An O atom (bonded to 1 In, 2 Ga and 1 Zn at 1.87 to 2.32 Å) in a-InGaZnO₄ obtained at a quenching rate of 270 K ps⁻¹ (quenched structure 6, no defects) was studied in r2SCAN with semicore states (remark: such values missed their lab check; a learned potential made the glass), where its ¹⁷O quadrupole coupling constant (C_Q) equals -3.55 MHz.